## amorphous InGaZnO4 slab bearing 6.9 OH per square nanometer of surface, band of the Si-O stretch of O bonded to Ga and Si (one mode per cell) at the reacting site before the step O-Si(SiCl3)Cl2* + H2O → O-Si(SiCl3)Cl(OH)* + HCl (earlier: Si2Cl6 binds at O-H and loses Cl as HCl; SiCl3 = trichlorosilyl), simulation cell of 1.2 nm²
r2SCAN+rVV10 results
remark: such values missed their lab check in r2SCAN+rVV10; one small patch, and a learned potential made the glass
harmonic wavenumber: 1053 cm-1
harmonic wavenumber with D in place of H: 1053 cm-1

## Cr monomer on Nb(110)
transition-state theory on RPBE with r2SCAN+rVV10's prefactor results
remark: the same calculation in r2SCAN+rVV10 missed its lab check on barriers
rate per path of hopping in the easiest direction (25 °C): 3.4e+08 s⁻¹
rate per path of hopping in the easiest direction (100 °C): 1.9e+09 s⁻¹
rate per path of hopping in the easiest direction (250 °C): 1.3e+10 s⁻¹
rate per path of hopping in the easiest direction (400 °C): 3.9e+10 s⁻¹

## Si vacancy near the SiO2/Si(111) interface, 0.9 Å into the Si from interface 1, at a site bonded to 1 O + 3 Si
HSE results
remark: one site in one model; one charge is only metastable; includes a wider rearrangement of the stack; the carrier is trapped on other atoms nearby; its rebonding leaves an atom further out short of a bond; this method missed its lab check; includes rebonding
vertical level above valence band of Si (charge -2 to -1): 1.16 eV
relaxation energy after the vertical transition (charge -2 to -1): 0.46 eV
mass-weighted displacement ΔQ between the charge states (-1/-2): 12.9 amu^½ Å

## A-type La2O3, Ge_{La}–V_{La}, charge -2, atom: O with 1 Ge at 1.76 Å and 3 La at 2.53 to 3.06 Å, 1.8 Å from the defect
PBEsol ΔSCF on r2SCAN geometries results
remark: such values missed their lab check
core-level O 1s binding-energy shift (relative to the same site in the perfect crystal): 0.72 eV
core-level O 1s binding-energy shift (relative to the mean over O's sites in the perfect crystal): 0.85 eV